Fe2Co3Ni3 (Pmmm) by PBE => lattice parameter a 3.520 angstrom, lattice constant b 3.545 angstrom, unit-cell parameter c 7.114 angstrom, mass density 8.692 g/cm3, average nearest-neighbor distance 2.494 angstrom, average distance from Ni to its 12 nearest neighbors 2.505 angstrom
HfTaNbN3 (P21/m) by PBEsol => lattice parameter a 5.510 angstrom, lattice constant b 3.091 angstrom, unit-cell parameter c 7.622 angstrom
TiCrC2 (R-3m) by PBEsol => lattice parameter a 2.930 angstrom, unit-cell parameter c 14.43 angstrom, mass density 5.753 g/cm3, average nearest-neighbor distance 2.057 angstrom, shortest interatomic distance 2.039 angstrom
ordered In0.5Ga0.5S0.25Se0.75 (P3m1) by PBE+D3(BJ) => lattice parameter a 3.852 angstrom, unit-cell parameter c 16.26 angstrom
In6NP5 (P2) by PBE => lattice parameter a 5.812 angstrom, lattice constant b 5.816 angstrom, unit-cell parameter c 9.143 angstrom
Sc3In, (111) film, about 8 Å thick by PBEsol => lattice parameter a 6.300 angstrom, average nearest-neighbor distance 3.116 angstrom, thickness d from the bottommost to the topmost atom 5.228 angstrom
CdP2Sn (R3m) by PBE => lattice parameter a 4.228 angstrom, unit-cell parameter c 20.55 angstrom
ordered Mg0.25Zn0.75S0.5Se0.5 (P3m1), point defect In_Zn (next to 4 Se), 1 of 12 replaced by PBEsol => lattice parameter a 3.949 angstrom, unit-cell parameter c 13.14 angstrom, mean dopant-site bond length (CN = 4) 2.673 angstrom, relative change in volume per atom 2.523 %
Ag2Al3Co2 (Cm) by PBE => lattice parameter a 11.48 angstrom, lattice constant b 2.851 angstrom, unit-cell parameter c 6.815 angstrom, mass density 6.661 g/cm3, average nearest-neighbor distance 2.490 angstrom, ∠(a, c) of the conventional cell 112.1 degrees
W2MoSi6 (C222) by r2SCAN => lattice parameter a 4.582 angstrom, lattice constant b 7.942 angstrom, unit-cell parameter c 6.600 angstrom
willemite-II N4Si3, point defect O_N, 12.5% O doping by PBEsol => lattice parameter a 6.491 angstrom, mean dopant-site bond length (CN = 3) 1.812 angstrom, relative change in volume per atom 1.596 %
AlB3N4 (Pm), point defect Ge_Al, 1 of 4 replaced by rev-vdW-DF2 => lattice parameter a 4.489 angstrom, lattice constant b 2.620 angstrom, unit-cell parameter c 5.380 angstrom, mean dopant-site bond length (CN = 4) 2.011 angstrom, relative change in volume per atom 2.996 %